Computed values

optB86b-vdW on r2SCAN geometries run on Ta2N (P-31m), Bi migration by the vacancy mechanism, on Ta's site, paired with a vacancy of Ta, rich limits set by the pure elements or spontaneous vacancies, ignoring other compounds (remark: the same calculation in r2SCAN missed its lab check; diffusion in real samples may be far faster) finished: Q with thermal equilibrium vacancies (Ta-rich limit) = 5.39 eV, Q with thermal equilibrium vacancies (N-rich limit) = 3.84 eV
r2SCAN+rVV10//rev-vdW-DF2 run on reaction HI* → H* + I* on Mo(110) precovered with 2.3 (Cp) per nm², 1.75 nm² cell (remark: the same calculation in rev-vdW-DF2 missed its lab check on clean surfaces' barriers; the saddle is mainly another motion than the bond's breaking) finished: E_TS − E_IS, with the adsorbed reactant as initial state = 0.04 eV, E_a,rev (from separately adsorbed products) = 2.86 eV
DFT (r2SCAN) run on amorphous In-Ga-Zn-O (In:Ga:Zn = 10:1:1), 13 O atoms (those within 4 Å of the defect) at an O vacancy (charge +2; the missing O was bonded to 4 In; nearest metals In at 2.1 Å, In at 2.2 Å, In at 2.5 Å, In at 2.7 Å and In at 3.0 Å) (remark: not checked against measurements; a learned potential made the glass; includes a lasting rearrangement of the glass; without the cell's charged background, about 0.2 eV higher per unit of positive charge) finished: average initial-state O 1s core-level binding energy shift relative to the same atoms in the defect-free structure = 0.02 eV
r2SCAN on HSE06 geometries run on sapphire (Al2O3), Co atom occupying an Al lattice site, charge +1, spin 1/2, about C3 symmetry, nucleus: Co with 6 O at 1.86 to 1.90 Å, part of the defect and with the most spin (remark: not checked against measurements) finished: ⁵⁹Co nuclear quadrupole coupling constant = 129 MHz